Simulation summary

optB88-vdW//r2SCAN+rVV10 run on non-crystalline SiO2 with 4.1 surface OH groups per square nanometer, reaction OH* + PhSH → SPh* + H2O (PhSH = benzenethiol), simulation cell cross-section 1.45 nm² (remark: r2SCAN+rVV10 missed its lab check on barriers; one patch of a glass that a learned potential made; the slab has a lower form) finished: activation energy Ea referenced to the adsorbed state = 1.93 eV, TS energy relative to separated reactants = 0.76 eV